{"compound": "Pb2TiCrO6", "space_group": "P4/mmm", "method": "SevenNet-0 (machine-learned potential)", "bulk modulus [GPa]": 152}
{"compound": "Tl₂CS", "space_group": "R3̄m", "method": "PET-MAD-S 1.6 (machine-learned potential)", "bulk modulus [GPa]": 83}
{"compound": "BiSb₃S₆", "space_group": "R3m", "method": "PET-OMat-S+D3(BJ) (machine-learned potential)", "bulk modulus [GPa]": 36}
{"compound": "cadmium germanide Cd₇Ge", "space_group": "P4/mmm", "method": "DFT (PBE)", "bulk modulus [GPa]": 59}